According to r2SCAN, CuAsN2 in #1 has a reflectivity at 589 nm of 20.17 %, a refractive index at 589 nm of 1.803, an extinction coefficient κ (λ = 589 nm) of 1.085, a refractive index at 193 nm of 2.168 and an extinction coefficient κ (λ = 193 nm) of 1.272.

At the mBEEF level, HfAl2CdO6 in #187 (in the CdGa2HfO6 lattice) shows a reflectivity at 589 nm of 7.255 %, a refractive index at 589 nm of 1.731, an extinction coefficient κ (λ = 589 nm) of 0.083, a refractive index at 193 nm of 1.996 and an extinction coefficient κ (λ = 193 nm) of 0.685.

According to PBEsol, Al3BNP3 in Cm (+2% biaxial strain in the (010) plane) has a reflectivity at 589 nm of 32.81 %, a refractive index at 589 nm of 3.652, an extinction coefficient κ (λ = 589 nm) of 0.317, a refractive index at 193 nm of 1.671 and an extinction coefficient κ (λ = 193 nm) of 2.684.

According to rSCAN, HfB12 in #225 has a reflectivity at 589 nm of 25.44 %, a refractive index at 589 nm of 1.333, an extinction coefficient κ (λ = 589 nm) of 1.307, a refractive index at 193 nm of 2.174 and an extinction coefficient κ (λ = 193 nm) of 1.601.

According to r2SCAN, TaNbRh6 in P4/mmm (-3% biaxial strain in the (001) plane) has a reflectivity at 589 nm of 62.65 %, a refractive index at 589 nm of 5.093, an extinction coefficient κ (λ = 589 nm) of 4.173, a refractive index at 193 nm of 0.867 and an extinction coefficient κ (λ = 193 nm) of 2.519.

At the PBEsol level, Ta2Mo5 in R-3m shows a reflectivity at 589 nm of 60.49 %, a refractive index at 589 nm of 3.761, an extinction coefficient κ (λ = 589 nm) of 3.925, a refractive index at 193 nm of 0.990 and an extinction coefficient κ (λ = 193 nm) of 3.079.

According to r2SCAN, Cu2AgO4 in #74 (biaxially strained by -1% in the (010) plane) has a reflectivity at 589 nm of 36.29 %, a refractive index at 589 nm of 2.813, an extinction coefficient κ (λ = 589 nm) of 1.767, a refractive index at 193 nm of 1.681 and an extinction coefficient κ (λ = 193 nm) of 1.027.

At the MGGAC level, InB2 in #191 shows a reflectivity at 589 nm of 94.84 %, an extinction coefficient κ (λ = 589 nm) of 5.483, a refractive index at 193 nm of 2.301 and an extinction coefficient κ (λ = 193 nm) of 0.944.

According to PBEsol, Co4N in Pm-3m (at 4 GPa) has a reflectivity at 589 nm of 55.62 %, a refractive index at 589 nm of 2.464, an extinction coefficient κ (λ = 589 nm) of 3.195, a refractive index at 193 nm of 1.716 and an extinction coefficient κ (λ = 193 nm) of 1.801.

According to r2SCAN, alpha-Ta2C in #164 (remark: doubtful: two programs disagree under PBEsol) has a reflectivity at 589 nm of 51.68 %, an extinction coefficient κ (λ = 589 nm) of 2.944 and an extinction coefficient κ (λ = 193 nm) of 2.212.

According to rev-vdW-DF2, TaMoS4 in #187 has a reflectivity at 589 nm of 35.01 %, a refractive index at 589 nm of 3.803, an extinction coefficient κ (λ = 589 nm) of 0.581, a refractive index at 193 nm of 2.050 and an extinction coefficient κ (λ = 193 nm) of 2.301.

At the r2SCAN level, RhTa in #221 (remark: doubtful: two programs disagree under PBEsol) shows a reflectivity at 589 nm of 40.73 %, an extinction coefficient κ (λ = 589 nm) of 1.912, a refractive index at 193 nm of 1.464 and an extinction coefficient κ (λ = 193 nm) of 3.059.

At the TM level, Li5AgSe4 in C2/m shows a reflectivity at 589 nm of 18.06 %, a refractive index at 589 nm of 1.428, an extinction coefficient κ (λ = 589 nm) of 1.037, a refractive index at 193 nm of 2.066 and an extinction coefficient κ (λ = 193 nm) of 1.425.

According to PBEsol, ordered CaAl0.5Ga0.5N in #99 (in the Ca2InGaN2 lattice) has a reflectivity at 589 nm of 26.03 %, a refractive index at 589 nm of 2.479, an extinction coefficient κ (λ = 589 nm) of 1.141, a refractive index at 193 nm of 1.284 and an extinction coefficient κ (λ = 193 nm) of 1.470.

At the r²SCAN-L level, Au2Pd6Re in #12 (biaxially strained by +1% in the (010) plane) shows a reflectivity at 589 nm of 68.72 %, a refractive index at 589 nm of 2.855, an extinction coefficient κ (λ = 589 nm) of 4.653, a refractive index at 193 nm of 1.060 and an extinction coefficient κ (λ = 193 nm) of 1.648.

According to PBEsol, Mn5V3 in Cmmm (on the lattice of Mo5V3) (remark: doubtful) has a reflectivity at 589 nm of 54.22 %, a refractive index at 589 nm of 3.854, an extinction coefficient κ (λ = 589 nm) of 3.180, a refractive index at 193 nm of 1.172 and an extinction coefficient κ (λ = 193 nm) of 2.105.

At the PBEsol level, HgMg2O3 in #10 shows a reflectivity at 589 nm of 20.11 %, a refractive index at 589 nm of 2.553, an extinction coefficient κ (λ = 589 nm) of 0.398, a refractive index at 193 nm of 1.691 and an extinction coefficient κ (λ = 193 nm) of 0.739.

According to r2SCAN, InV2Ge in #123 has a reflectivity at 589 nm of 58.55 %, a refractive index at 589 nm of 3.235, an extinction coefficient κ (λ = 589 nm) of 3.644, a refractive index at 193 nm of 1.350 and an extinction coefficient κ (λ = 193 nm) of 2.871.

At the PBEsol level, La2ZnC2 in #139 shows a reflectivity at 589 nm of 51.60 %, a refractive index at 589 nm of 2.937, an extinction coefficient κ (λ = 589 nm) of 2.962, a refractive index at 193 nm of 1.799 and an extinction coefficient κ (λ = 193 nm) of 1.394.

At the MGGAC level, Ti2VSi3C6 in #156 shows a reflectivity at 589 nm of 31.89 %, a refractive index at 589 nm of 3.494, an extinction coefficient κ (λ = 589 nm) of 0.568, a refractive index at 193 nm of 1.769 and an extinction coefficient κ (λ = 193 nm) of 1.771.

According to G0W0+BSE, GaBr2 in C2/m has a reflectivity at 589 nm of 12.17 % and a refractive index at 589 nm of 2.071.

According to PBEsol, AlHf4C3 in #194 (in the Hf4InC3 lattice) has a reflectivity at 589 nm of 46.85 %, a refractive index at 589 nm of 3.024, an extinction coefficient κ (λ = 589 nm) of 2.562, a refractive index at 193 nm of 1.856 and an extinction coefficient κ (λ = 193 nm) of 1.868.

At the PBEsol level, CuFeSb2O6 in #146 (remark: doubtful: the cells may be in different spin or electronic states, so their differences needn't come from the stated change) shows a reflectivity at 589 nm of 23.24 %, a refractive index at 589 nm of 2.704, an extinction coefficient κ (λ = 589 nm) of 0.609, a refractive index at 193 nm of 1.756 and an extinction coefficient κ (λ = 193 nm) of 1.157.

According to PBEsol, BiNiIrSrSb in #129 has a reflectivity at 589 nm of 43.63 %, a refractive index at 589 nm of 2.374, an extinction coefficient κ (λ = 589 nm) of 2.337, a refractive index at 193 nm of 1.680 and an extinction coefficient κ (λ = 193 nm) of 2.197.